## Fe$_{2}$Mn (P$\bar{3}$m1), -4.5% biaxial (0001) strain at constant perpendicular cell length
GGA-PBE results
density of states within about 0.2 eV of the Fermi energy: 1.417 states/eV per atom
average Fermi velocity: 3.335 10⁵ m/s
ΔE vs. the undeformed cell: 106.6 meV per atom
mean biaxial stress (tension positive): -42.83 GPa

## Ga2Al3BN6 (Cm)
r²SCAN results
directionally averaged hole effective mass (harmonic mean): 0.704 m_e

## wurtzite BeO, -0.5% (0001) biaxial strain
GGA-PBEsol results
remark: without LO-TO splitting
highest optical phonon frequency at Γ: 878 cm-1
measured: unstrained BeO (bromellite, P63mc): highest zone-centre phonon = 1097 cm⁻¹ (Raman)

## GeO$_{4}$Si (I$\bar{4}$), +2.25% biaxial (001) strain at constant perpendicular cell length
rigid-ion Morse (force field) results
remark: doubtful
ΔE vs. the undeformed cell: 15.07 meV per atom
mean biaxial stress (tension positive): 5.409 GPa